DFT results

We ran HISS+SOC on the (100) surface of HgTl4S2 (space group P-1) (11.6 Å film) and found that its electron affinity χ is 3.28 eV.

We ran PET-OMAD-S (machine-learned potential) on Sc substituting for Y in Y3Rh2NiIn3 (space group P31m) (1 in 9) and found that its ΔE$_{sub}$ is 0.24 eV.

We ran SOGGA on a neutral O vacancy (next to 1 Ir) in IrIn2O6 (space group Pnnm) (36-atom cell) and found that its electronic density of states near the Fermi level (within about 0.4 eV) is 0.555 states/eV per atom.

When In$_5$BAs$_6$ (space group #6) is calculated with HSE06, the computed VBM–CBM gap is 0.25 eV.

We ran r²SCAN on a neutral germanium-on-silicon antisite in ordered LaRuGe$_{0.5}$Si$_{0.5}$ (space group #99) (24-site supercell) and found that its mean outward displacement of first-shell atoms from the defect site is 0.013 Å and its maximum host-atom displacement is 0.026 Å.

We ran r2SCAN+D3(BJ) on a sheet of NbV3Te8 (space group R-3m) (2 layers) (remark: doubtful: the cells may differ in a second way, such as a distortion that only some of them made, so their differences needn't come from the stated change) and found that its WF is 5.01 eV.

We ran optB86b-vdW on Ga$_2$In$_2$Bi$_2$Se$_9$ (space group #12) (remark: doubtful: it includes the strain energy of another functional's geometry) and found that its ΔE$_f$ is -0.42 eV/atom.

When Ag$_3$Pt$_2$ (space group #139) is calculated with PBEsol, the lowest zone-centre optic mode frequency (negative when imaginary) is 54.82 cm-1.

When TaZrHf$_2$S$_8$ (space group #10) is calculated with r2SCAN+D3(BJ)+SOC, the electronic density of states near the Fermi level (within about 0.4 eV) is 0.271 states/eV per atom.

We ran LDA on a zinc atom occupying a gallium lattice site in Ga$_2$CuLiSe$_4$ (space group #121) (site fraction 1/10) and found that its computed largest energy gap near the Fermi level is 0.511 eV and its computed energy of the lowest unoccupied state relative to the highest occupied state is 0.000 eV.

When an antimony atom occupying a silicon lattice site in SiWO$_5$ (space group #15) (site fraction 1/4) is calculated with revTPSS, the net spin magnetic moment per cell is 1 μB and the maximum atom-resolved spin moment is 0.158 μB.

When a cadmium atom occupying a gold lattice site (site 2 of 3) in Au$_{12}$Ba (space group #12) (site fraction 1/24) is calculated with r²SCAN, the electronic density of states near the Fermi level (within about 0.4 eV) is 0.242 states/eV per atom.